We ran PBE0-D3(BJ)/SMD//B3LYP-D4 on the reaction of aqueous OH⁻ with SiH(NH<sub>2</sub>)<sub>2</sub>-H (H-rich nitride or polysilazane cluster) that breaks the Si-H bond (explicit solvation by 3 further H2O, 1 mol dm⁻³ etchant, by an associative mechanism) (remark: this method missed its lab check) and found that its ΔG of the reactant complex vs. separated reactants (25 °C) is 30.4 kJ/mol, its free energy of TS1 (Si–O formation with H transfer) relative to the isolated reactants at 25 °C is 55.6 kJ/mol, its Gibbs free energy of the first intermediate (adduct) relative to the separated reactants at 25 °C is 23.3 kJ/mol, its free energy of the second transition state (Si–H bond breaking) relative to the isolated reactants at 25 °C is 50.3 kJ/mol, its free energy of intermediate 2, with the bond cleaved and a new group on the centre, relative to the isolated reactants at 25 °C is 7.0 kJ/mol and its TS3 free energy referenced to the free reactants (H transfer, 25 °C) is 16.1 kJ/mol.